* H-terminated Ge(100)-(2×1), one H per dimer atom, etch step (*Ge)2GeBr2 + Br(g) → (*Ge)GeBr3 + *Ge• (Br• breaking the Ge-Ge back bond; once the site has reacted with 1 HBr), 1.28 nm² slab cell: r2SCAN+rVV10 (remark: its electronic state is in doubt; the radical is already chemically bound; without the halogen atom's spin-orbit coupling) ZPE correction to the adsorption energy before reaction 0.01 eV
* Si3H8 adsorbed on Ru/Si-terminated CsCl-type RuSi(110) precovered with 7.2 Cl per nm², 0.97 nm² cell: r2SCAN+rVV10//rev-vdW-DF2 (remark: the same calculation in rev-vdW-DF2 missed its lab check on clean surfaces; the surface itself rearranges; the layer rearranges into a higher form than its reference, and a lower one may exist; it may split as it lands; an adsorbate has partly split; the clean surface was searched harder than the layer) ΔΔE_ads vs. clean surface (positive = weaker binding) 2.00 eV
* transition state of the gas-phase oxidative addition Rh(C2H4)2(acac) + PH3 → RhH(C2H4)2(acac)(PH2), singlet path; acac: acetylacetonate: ωB97X-D3(BJ) bond-breaking P···H distance 1.80 angstrom, Mayer bond order of the scissile phosphorus–hydrogen bond 0.42, r(Rh–P) for the bond being formed 2.41 angstrom, MBO(Rh···P) for the bond being formed 0.71, r(Rh–H) for the bond being formed 1.60 angstrom, MBO(Rh···H) for the bond being formed 0.54
* α-quartz silicon dioxide, N incorporated on the O sublattice next to interstitial H, μ_tot(q = -1) = 1 μB, μ_tot(q = -2) = 0 μB, q = -2 in a metastable atomic configuration: r²SCAN (remark: one charge is never the lowest (negative U); the pair isn't bound at some charges; such values missed their lab check) E(q = -1, R_eq of q = -2) − E(q = -1, R_eq of q = -1) 2.18 eV